Crystal  Space group  Method  Energy separation ΔE to the next valence band [eV]
C$_{8}$H$_{2}$Br$_{4}$S$_{2}$  C2/c, no. 15  r²SCAN+rVV10  0.00
Nb3SI3Br4  P3m1  r²SCAN+rVV10  0.00
C$_{18}$H$_{30}$N$_{4}$O$_{8}$S$_{2}$  P$\bar{1}$, no. 2  r²SCAN+rVV10  0.07
K$_{2}$CoH$_{5}$  P4/mmm, no. 123  r²SCAN  0.00
K$_{3}$AuSn$_{4}$  Pmmn, no. 59  r²SCAN  0.00
RaHBr  P4/nmm, no. 129  r²SCAN+rVV10  0.48
Al$_{2}$O$_{3}$  P1, no. 1  r²SCAN  0.14
NaHoS$_{2}$  R$\bar{3}$m, no. 166  r²SCAN  0.00